Formula	Symmetry	Case	Functional	Result
Sc5RhIn4	P4/mmm, tetragonal	-	DFT (r2SCAN)	volume 21.2 Å^3/atom
Ba2CaLaTe4	P2/m, monoclinic	-	PET-OMAD-S (machine-learned potential)	G_Hill 19.28 GPa; E_VRH 49.51 GPa; ν_VRH 0.284; longitudinal sound velocity vl (polycrystalline) 3.408 km s⁻¹; vt (polycrystal) 1.873 km s⁻¹; elastic-constant Debye temperature TD 187.5 K
Sn2SSe2Te	Imm2	(110) surface, 10.9 Å film	DFT-PBEsol	surface formation energy 0.28 J m⁻²
NbCoAl(010) surface	Pnma, orthorhombic	7.7 Å thick	DFT (r2SCAN)	work function 4.61 eV